First-principles data

compound & space group & case & functional & result \\
\hline
CdSnPSb & R3m & arsenic incorporated on the phosphorus sublattice, 1 out of 7 & PBE & length of lattice vector a 4.446 Å; c 21.96 Å; average nearest-neighbor distance at the 4-coordinate dopant site 2.664 Å; ΔV_atom/V_atom 0.727 % \\
HfSSe & P3m1 & gallium incorporated on the hafnium sublattice, 25% Ga-doped, under +1% (0001) epitaxial strain & PBE+D3(BJ) & length of lattice vector a 3.692 Å; c 5.803 Å; average nearest-neighbor distance at the 6-coordinate dopant site 2.584 Å; ΔV_atom/V_atom -1.663 % \\
Ga3AlAs3Sb & Amm2 & Pb substituting for Al, 1 in 4 & r2SCAN & length of lattice vector a 4.136 Å; unit-cell edge length b 8.255 Å; c 11.69 Å; average nearest-neighbor distance at the 4-coordinate dopant site 2.792 Å; ΔV_atom/V_atom 2.814 % \\
CaSnF2I2 & P4mm & - & rev-vdW-DF2 & length of lattice vector a 4.066 Å; c 9.005 Å; calculated density 5.027 g/cm^3; ⟨d_NN⟩ 2.704 Å; average spacing between adjacent layers 9.005 Å \\
MgCdZn2O4 & P3m1 & - & PBEsol & length of lattice vector a 3.311 Å; c 10.81 Å \\
TaMoN2 & P-3m1 & sulfur incorporated on the nitrogen sublattice, 1 out of 18 & PBEsol & length of lattice vector a 2.891 Å; c 5.780 Å; average nearest-neighbor distance at the 6-coordinate dopant site 2.331 Å; ΔV_atom/V_atom 2.427 % \\
Ti2HfCN2 & Imm2 & - & PBEsol & length of lattice vector a 3.080 Å; unit-cell edge length b 4.332 Å; c 9.252 Å; calculated density 8.453 g/cm^3; ⟨d_NN⟩ 2.135 Å; shortest interatomic distance d_min 2.111 Å \\
rock-salt SrS & Fm-3m & O substituting for S, 1 in 16 & PBEsol & length of lattice vector a 5.932 Å; average nearest-neighbor distance at the 6-coordinate dopant site 2.797 Å; ΔV_atom/V_atom -2.251 % \\
Hf2GeSiO8 & I-4 & zirconium incorporated on the hafnium sublattice (site 2 of 2), 1 out of 4 & PBEsol & length of lattice vector a 4.786 Å; c 10.43 Å; average nearest-neighbor distance at the 8-coordinate dopant site 2.191 Å; ΔV_atom/V_atom 0.527 % \\
GeSi5N8 & Pm & O substituting for N (site 7 of 8), 1 in 16 & r2SCAN & length of lattice vector a 7.679 Å; unit-cell edge length b 2.948 Å; c 7.715 Å; average nearest-neighbor distance at the 3-coordinate dopant site 1.831 Å; ΔV_atom/V_atom 1.165 % \\
GaAlNP & R3m & silicon incorporated on the aluminum sublattice, 1 out of 7 & PBE & length of lattice vector a 3.490 Å; c 17.83 Å; average nearest-neighbor distance at the 3-coordinate dopant site 1.921 Å; ΔV_atom/V_atom 0.098 % \\
D019 NbCo3 & - & - & PBE & length of lattice vector a 5.165 Å; c 4.145 Å \\
WMo2 & P-3m1 & Nb substituting for W, under +1.2% of biaxial strain in the (0001) plane ({111} on the underlying cubic axes), 16.7% Nb & PBEsol & length of lattice vector a 4.493 Å; c 2.700 Å; average nearest-neighbor distance at the 8-coordinate dopant site 2.747 Å; ΔV_atom/V_atom 0.272 % \\
ordered TaS0.5Se1.5 & Pm & - & PBE+D3(BJ) & length of lattice vector a 5.887 Å; unit-cell edge length b 3.390 Å; c 6.496 Å; calculated density 8.460 g/cm^3; ⟨d_NN⟩ 2.526 Å; conventional-cell β 107.2 degrees \\
Mg4ZrSnSi2N8 & P1 & - & PBE & length of lattice vector a 5.099 Å; unit-cell edge length b 5.736 Å; c 6.792 Å \\
2H delafossite GaCuO2 & - & - & PBE & length of lattice vector a 3.017 Å; c 11.54 Å \\